{"formula": "TiO2", "sg": "Pmmn", "xc": "DFT (PBEsol)", "static permittivity": 27, "experiment": "TiO2 (rutile, P42/mnm): static permittivity = 90 (microwave substrate)"}
{"formula": "trigonal RbIrSe2", "sg": "P-3m1", "xc": "DFT (PBEsol)", "remark": "doubtful", "static permittivity": 12}
{"formula": "monoclinic Cs4AuAgAs2", "sg": "C2/m", "xc": "r2SCAN meta-GGA", "remark": "doubtful", "static permittivity": 12}
{"formula": "trigonal CaCd7O8", "sg": "P3m1", "xc": "r2SCAN meta-GGA", "remark": "doubtful", "static permittivity": 10}